DFT results

formula & space group & case & functional & remark & result \\
\hline
tetragonal MgLaYAg & P4mm & (110)-oriented surface, 10.6 Å thick film & DFT (PBEsol) & - & DOS near EF (about ±0.2 eV) 1.090 states/eV per atom \\
rhombohedral NaZrS₂ & R-3m & (11-20)-oriented surface, 9.1 Å thick film & r²SCAN+SOC & - & DOS near EF (about ±0.2 eV) 0.257 states/eV per atom \\
Hf2Zr3C2N3 & I4/mmm & (110) surface, 4.6 Å film & HSE12s & - & DOS near EF (about ±0.2 eV) 0.354 states/eV per atom \\
RuIrCu & - & (101) film, about 10 Å thick, with Ag for the outermost Cu & r2SCAN meta-GGA & - & DOS near EF (about ±0.2 eV) 0.920 states/eV per atom \\
HfZr2Ga2 & P4/mbm & (100) surface, 3.6 Å film & r²SCAN+SOC & - & DOS near EF (about ±0.2 eV) 1.662 states/eV per atom \\
BaAg2Al & P63/mmc & (10-10) surface, 11.9 Å film & r2SCAN meta-GGA & - & DOS near EF (about ±0.2 eV) 0.615 states/eV per atom \\
tetragonal FeCuO & P4/nmm & (110)-oriented surface, 8.0 Å thick film & optPBE-vdW & not the ground state & DOS near EF (about ±0.2 eV) 0.759 states/eV per atom; spin polarization near EF -52.82 %; largest on-site spin moment 3.185 Bohr magnetons \\
orthorhombic CaNbO₃ & Pnma & (100)-oriented surface, 5.6 Å thick film & r2SCAN meta-GGA & - & DOS near EF (about ±0.2 eV) 0.412 states/eV per atom \\
trigonal NiAu₂Sb₆ & P-31m & (11-20)-oriented surface, 13.6 Å thick film & DFT (PBEsol) & - & DOS near EF (about ±0.2 eV) 0.467 states/eV per atom \\
orthorhombic AuAg & Pmma & (001)-oriented surface, 10.0 Å thick film & r²SCAN+SOC & - & DOS near EF (about ±0.2 eV) 0.267 states/eV per atom \\
orthorhombic Ti₂AgAl₃ & Cmmm & - & DFT-LDA & - & DOS near EF (about ±0.2 eV) 0.507 states/eV per atom; Voigt–Reuss–Hill shear modulus 70.22 GPa; Hill-averaged Young's modulus 177.8 GPa; Poisson's ratio from the Hill-averaged bulk and shear moduli 0.266; speed of sound (longitudinal, polycrystalline) 6.541 km/s; transverse elastic wave velocity in the polycrystal 3.693 km/s \\
tetragonal SrLa₄Ag₅ & P4/mmm & (110)-oriented surface, 5.3 Å thick film & r2SCAN meta-GGA & - & DOS near EF (about ±0.2 eV) 1.180 states/eV per atom \\
hexagonal BaGaAl & P-6m2 & (11-20)-oriented surface, 4.4 Å thick film & HSE06 hybrid DFT & doubtful & DOS near EF (about ±0.2 eV) 0.388 states/eV per atom \\
B2 TmCd & - & - & DFT-LDA & - & DOS near EF (about ±0.2 eV) 3.944 states/eV per atom; mean magnitude of the group velocity on the Fermi surface 0.950 10⁵ m/s; spin polarization near EF -85.03 %; largest on-site spin moment 1.347 Bohr magnetons \\
hexagonal MgZnGa & P-6m2 & (11-20)-oriented surface, 10.8 Å thick film & HSE06 hybrid DFT & - & DOS near EF (about ±0.2 eV) 0.381 states/eV per atom \\
tetragonal Au₂Al & I4₁/amd & (001)-oriented surface, 17.1 Å thick film & DFT (PBEsol) & - & DOS near EF (about ±0.2 eV) 0.287 states/eV per atom \\
TiPtAu & P4/nmm & - & AM05 & - & DOS near EF (about ±0.2 eV) 0.428 states/eV per atom \\
orthorhombic Ti₂Ni & Cmcm & (110)-oriented surface, 8.5 Å thick film & OFR2 & - & DOS near EF (about ±0.2 eV) 1.269 states/eV per atom \\
tetragonal Pt₇AlGe₂ & I4/mmm & (100)-oriented surface, 4.0 Å thick film & r2SCAN meta-GGA & - & DOS near EF (about ±0.2 eV) 0.544 states/eV per atom \\
tetragonal VNi₂Al & P4/mmm & (110)-oriented surface, 3.7 Å thick film & DFT-LDA & - & DOS near EF (about ±0.2 eV) 1.083 states/eV per atom; spin polarization near EF 6.11 %; largest on-site spin moment 0.634 Bohr magnetons \\
TiRu₂Si & - & (110)-oriented film, roughly 15 Å in thickness, outermost Si sites occupied by Ge & DFT (PBEsol) & - & DOS near EF (about ±0.2 eV) 0.322 states/eV per atom \\
tetragonal Ta₃Nb₄ & I4/mmm & (110)-oriented surface, 4.6 Å thick film & DFT (PBEsol) & doubtful & DOS near EF (about ±0.2 eV) 1.413 states/eV per atom \\
rhombohedral CaTaN₂ & R-3m & - & r²SCAN+SOC & - & DOS near EF (about ±0.2 eV) 0.324 states/eV per atom; mean magnitude of the group velocity on the Fermi surface 5.855 10⁵ m/s \\
cubic WMnFeAl & F-43m & (110)-oriented surface, 10.3 Å thick film & DFT-LDA & - & DOS near EF (about ±0.2 eV) 0.812 states/eV per atom; spin polarization near EF -20.42 %; largest on-site spin moment 1.856 Bohr magnetons \\
rhombohedral NiCu₃Al₃ & R3m & (11-20)-oriented surface, 5.4 Å thick film & DFT-LDA & - & DOS near EF (about ±0.2 eV) 0.448 states/eV per atom \\
orthorhombic YZr₂Ga & Cmcm & (110)-oriented surface, 8.3 Å thick film & DFT (PBEsol) & - & DOS near EF (about ±0.2 eV) 1.187 states/eV per atom \\
tetragonal TiPd₇ & I4/mmm & (100)-oriented surface, 9.7 Å thick film & optB88-vdW & - & DOS near EF (about ±0.2 eV) 0.768 states/eV per atom \\
MoIrAl & - & (001)-oriented film, approximately 11 Å in thickness, {10-10}-oriented in the parent hexagonal frame, germanium in place of the outermost aluminum & r2SCAN meta-GGA & - & DOS near EF (about ±0.2 eV) 0.464 states/eV per atom \\
LaZn₂GaAl & - & (100)-oriented film, ~10 Å thick ({100} of the parent tetragonal lattice), outermost Al replaced by In & r2SCAN meta-GGA & doubtful & DOS near EF (about ±0.2 eV) 0.523 states/eV per atom \\
tetragonal RuPt₂Ni₂Al₅ & P4mm & (110)-oriented surface, 6.4 Å thick film & r²SCAN+rVV10 & doubtful & DOS near EF (about ±0.2 eV) 0.416 states/eV per atom \\
rhombohedral NiAgF₂ & R-3m & (11-20)-oriented surface, 7.3 Å thick film & AM05 & doubtful & DOS near EF (about ±0.2 eV) 0.379 states/eV per atom; spin polarization near EF -73.92 % \\
tetragonal U₂BiN₂ & I4/mmm & (101)-oriented surface, 11.0 Å thick film & DFT-LDA & - & DOS near EF (about ±0.2 eV) 2.032 states/eV per atom; spin polarization near EF 94.67 %; largest on-site spin moment 1.261 Bohr magnetons \\